Calculated properties

## CsO6PaTe [No. 74]
DFT (r2SCAN) results
net magnetic moment μ: 0.00 Bohr magnetons per atom

## ZnSnSbAs [Cc]
r2SCAN+rVV10 results
net magnetic moment μ: 0.00 Bohr magnetons per atom

## ordered AgInTe0.5Se1.5 [No. 5]
r2SCAN+rVV10 results
net magnetic moment μ: 0.00 Bohr magnetons per atom

## Li8Al8TiO18 [C2/m]
DFT (r2SCAN) results
net magnetic moment μ: 0.00 Bohr magnetons per atom

## W6B4N13 [P-6]
DFT (r2SCAN) results
net magnetic moment μ: 0.00 Bohr magnetons per atom

## Al4MoRe7 [No. 99]
DFT (r2SCAN) results
net magnetic moment μ: 0.00 Bohr magnetons per atom

## NaGa3Te5 [P213]
r2SCAN+rVV10 results
net magnetic moment μ: 0.00 Bohr magnetons per atom

## ClHInN [No. 14]
HSE06+D3 results
net magnetic moment μ: 0.00 Bohr magnetons per atom

## CsTaO3 [Pbcm]
DFT (r2SCAN) results
net magnetic moment μ: 0.00 Bohr magnetons per atom

## FeNiPt [No. 63]
DFT (r2SCAN) results
net magnetic moment μ: 1.46 Bohr magnetons per atom

## KO5PdRbTe [No. 2]
DFT (r2SCAN) results
net magnetic moment μ: 0.00 Bohr magnetons per atom

## Li2NSn3Zr3 [No. 193]
DFT (r2SCAN) results
net magnetic moment μ: 0.00 Bohr magnetons per atom